compound & system & method & remark & result \\
\hline
Ru(0001), with a quarter layer of O in hcp hollows (2×2) & C atom (bonded to 3 H and Si; one of 3 alike) of intact adsorbed trimethyl(pyrrolidino)silane, coverage 0.99 per nm² & PBEsol ΔSCF on r2SCAN+rVV10 geometries & its lab check passed, but had no case like this; the hole is probably overscreened in this small cell; a charge-transfer final state, so the main line may lie higher & core-level C 1s binding energy (from the Fermi level, calibrated to one measured line) 284.66 eV \\
α-cristobalite SiO$_{2}$ (101) with silanol number α$_{OH}$ = 4.9 nm⁻² (single silanols) & O atom (in Cl2HMoOS; bonded to Mo) of the adsorbed product of the step O-MoOCl3* + H2S → O-MoOCl2(SH)* + HCl (earlier: MoOCl4 binds at O-H and loses Cl as HCl), coverage 0.61 per nm² & r2SCAN on r2SCAN+rVV10 geometries & the product may have lower forms & Bader charge of O (ground state) -0.68 e; Bader charge of O (with the core hole, counting its charge) -0.46 e; adsorbate's gain of Bader electrons with the core hole (which overstates the charge transfer) 0.23 \\
surface-fluorinated MgO(111) with an initial bridging F density of 13.1 nm⁻² and 2 additional F in place of each of 1.1 O per nm² & reaction O(surface) + F2(g) → 2 F(surface) + 1/2 O2(g), 0.92 nm² cell & r2SCAN+rVV10 & not checked against measurements; a rebuilt layer, which a real surface needn't reach & mean reaction energy (from zero up to this coverage) -3.25 eV \\
gaseous AlH(nBu) & name: butylhydridoaluminium & CCSD(T)//ωB97X-D3(BJ) & - & adiabatic ionization energy 5.96 eV \\